| Crystal | Space group | Theory | Calculated direct band gap [eV] |
|---|---|---|---|
| TaLi3Se2Te2 | No. 35 | HSE | 3.128 |